Simulation summary

HSE06 predicts that a (100)-oriented ordered HgSe0.5Te0.5 surface in Pmn21 (4.5 Å thick film) (remark: doubtful: it includes the strain energy of another functional's geometry) has a surface energy γ of 0.1 J/m².
GGA-PBEsol predicts that a (100)-oriented NbW2Mo4 surface in I4mm (4.7 Å thick film) (remark: doubtful: the cell's symmetry or starting geometry may have kept it from a lower structure) has a surface energy γ of 3.8 J/m².
PET-MAD-S 1.6 (machine-learned potential) gives the (001) surface of V3Ru in Cmcm (8.4 Å film) a surface energy γ of 2.9 J/m².
vdW-DF3-opt1 predicts that a (010)-oriented Sr2CaIr surface in Pnma (14.5 Å thick film) (remark: doubtful: it includes the strain energy of another functional's geometry) has a surface energy γ of 0.5 J/m².
r²SCAN predicts that a (101)-oriented Cr2B surface in I4/mcm (6.5 Å thick film) has a surface energy γ of 3.7 J/m².
MACE-MPA-0 (machine-learned potential) predicts that a (11-20)-oriented SrNbO3 surface in R-3c (11.4 Å thick film) has a surface energy γ of 1.0 J/m².
LDA gives the (110) surface of AuSn4 in I41/a (8.8 Å film) a surface energy γ of 0.6 J/m².
vdW-DF-cx predicts that a (100)-oriented BaZnTiSe4 surface in P4/nbm (4.1 Å thick film) (remark: doubtful: it includes the strain energy of another functional's geometry) has a surface energy γ of 0.4 J/m².
BEEF-vdW predicts that a (10-10)-oriented MgCuP surface in P-62m (21.7 Å thick film) (remark: doubtful: it includes the strain energy of another functional's geometry) has a surface energy γ of 1.1 J/m².
HSE06 gives a (11-20)-oriented Mo3Ru2Ni surface in P-6m2 (4.1 Å thick film) (remark: doubtful: it includes the strain energy of another functional's geometry) a surface energy γ of 2.7 J/m².
PET-OMat-S (machine-learned potential) predicts that a (11-20)-oriented NiCu3Al6 surface in P3m1 (4.1 Å thick film) has a surface energy γ of 1.2 J/m².
HSE06 predicts that a (010)-oriented MgBe2Se3 surface in Cc (11.5 Å thick film) has a surface energy γ of 0.5 J/m².
rev-vdW-DF2 predicts that a (110)-oriented ZrAgAl surface in Cmcm (9.1 Å thick film) (remark: doubtful: it includes the strain energy of another functional's geometry) has a surface energy γ of 1.9 J/m².
MS1 gives the (100) surface of SrScP in P4/nmm (4.2 Å film) (remark: doubtful: it includes the strain energy of another functional's geometry) a surface energy γ of 0.7 J/m².
HISS predicts that a (001)-oriented TlFeBr4 surface in Pnna (5.1 Å thick film) (remark: not the ground state; doubtful: it includes the strain energy of another functional's geometry) has a surface energy γ of 0.0 J/m².
optB86b-vdW gives a (100)-oriented TaCo2B4 surface in Immm (7.6 Å thick film) (remark: doubtful: it includes the strain energy of another functional's geometry) a surface energy γ of 3.5 J/m².
GGA-PBEsol gives a (11-20)-oriented Pb4SnS4Te surface in R3m (8.5 Å thick film) (remark: doubtful: the cells may differ in a second way, such as a distortion that only some of them made, so their differences needn't come from the stated change) a surface energy γ of 0.3 J/m².
r²SCAN predicts that the (001) surface of LiLuF4 in I41/a (10.5 Å film) has a surface energy γ of 0.8 J/m².
r²SCAN predicts that a (100)-oriented Rb2PdSSe surface in Imm2 (3.7 Å thick film) has a surface energy γ of 0.6 J/m².
r²SCAN gives a (110)-oriented HfRuCoAl surface in F-43m (8.6 Å thick film) a surface energy γ of 2.5 J/m².
r2SCAN+rVV10 predicts that a (010)-oriented Hf2NiGeSi surface in C2/m (5.8 Å thick film) (remark: doubtful: it includes the strain energy of another functional's geometry) has a surface energy γ of 2.6 J/m².
SevenNet-0 (machine-learned potential) predicts that a (11-20)-oriented Mn4AlSnC2 surface in P-6m2 (4.4 Å thick film) (remark: not the ground state) has a surface energy γ of 1.7 J/m².
optB88-vdW gives the (110) surface of Y2CuGa in Fm-3m (4.9 Å film) (remark: doubtful: it includes the strain energy of another functional's geometry) a surface energy γ of 1.2 J/m².
r²SCAN predicts that the (11-20) surface of Co3Pt3Ni in R3m (4.0 Å film) has a surface energy γ of 2.1 J/m².
r²SCAN predicts that a (10-11)-oriented La2Pd6Sn surface in P-3m1 (15.4 Å thick film) has a surface energy γ of 1.2 J/m².
r2SCAN+D3(BJ)-ATM gives a (110)-oriented TaNbWSi6 surface in Fmm2 (8.0 Å thick film) a surface energy γ of 2.7 J/m².
GGA-PBEsol predicts that a (100)-oriented UCu2Si2 surface in I4/mmm (5.8 Å thick film) has a surface energy γ of 2.1 J/m².
r²SCAN gives a (110)-oriented MgRu2Al3 surface in P4/mmm (8.7 Å thick film) a surface energy γ of 1.8 J/m².
r²SCAN predicts that a (100)-oriented SrZnGa2Sn surface in Imm2 (6.7 Å thick film) has a surface energy γ of 0.7 J/m².
r2SCAN+SOC predicts that a (100)-oriented ScRu2Ga2 surface in P4/mbm (3.5 Å thick film) (remark: doubtful: it includes the strain energy of another functional's geometry) has a surface energy γ of 1.8 J/m².
SevenNet-l3i5 (machine-learned potential) gives a (11-20)-oriented Ru2IrCo surface in P-6m2 (6.7 Å thick film) a surface energy γ of 2.8 J/m².
r²SCAN gives a (110)-oriented Ta3Mo surface in Fm-3m (4.6 Å thick film) a surface energy γ of 2.7 J/m².